Computed values

Cd2HgBeS4 in R3m; PET-OMat-S (machine-learned potential); K0 56 GPa
Li3Rh6Si2Ge in Immm; DFT-PBEsol; K0 203 GPa
Ga4Al2PSb5 in P3m1; PET-OMat-S (machine-learned potential); K0 49 GPa
NiCu2Si in I-4m2; PET-OMat-S (machine-learned potential); K0 165 GPa
AgGaSnO4 in I-4; DFT-PBEsol; K0 57 GPa
CsMg4As3 in P4/mmm; DFT-PBEsol; K0 29 GPa
MgZn5S4Te2 in Cm; DFT-PBEsol; K0 62 GPa
NbWTiC3 in Amm2; DFT-PBEsol; K0 292 GPa
HfTiNbPd in P4mm; SevenNet-0 (machine-learned potential) (remark: doubtful: it relaxed to a cell whose proportions differ from the given one's by over 8%); K0 152 GPa
BaMgSbH in P3m1; DFT-PBEsol; K0 36 GPa
Mg3HgSSe3 in Amm2; SG4; K0 51 GPa
Ti2V3Cr in R-3m; DFT-PBEsol; K0 173 GPa
Au2In2Sb in P-3m1; PET-OMAD-S (machine-learned potential); K0 72 GPa
ordered In0.2Ga0.8As in I-4m2; GFN1-xTB (tight binding); K0 59 GPa
TiMo2SiC4 in P3m1; SevenNet-l3i5 (machine-learned potential) (remark: doubtful: it relaxed to a cell whose proportions differ from the given one's by over 8%); K0 220 GPa
ordered AlP0.25As0.5Sb0.25 in I-42m; DFT-PBEsol; K0 70 GPa